DFT results

Task: estimate the r2SCAN+rVV10 result for ZnFe2O2F4 (C2/m).
Answer: formation energy from the elements -2.24 eV per atom

Q: What does PBE give for LiMnCrO4 (Imma)?
A: The average volume per atom is 9.9 Å3/atom.